formula; space group; functional; result; experimental value
CuBe2AlTe4; I-42m, tetragonal; HSE06; "calculated direct band gap 2.45 eV; calculated electronic band gap Eg with SOC included 2.07 eV"; -
WO3; Pnma; r2SCAN+rVV10; "ρ_calc 7.86 g/cm3; cohesive energy of the solid 6.50 eV atom⁻¹"; WO3 (P21/c): density = 7.16 g/cm³, cohesive energy = 2439.8 kJ/mol (standard enthalpy of atomisation at 298 K)
wadsleyite (Mg2SiO4); -; r²SCAN; "EST(h⁺) 1.04 eV; self-trapped hole (STH) level above Ev 2.48 eV"; -
BiInS2; P2_1/m, monoclinic; r2SCAN+rVV10; bulk modulus 48 GPa; -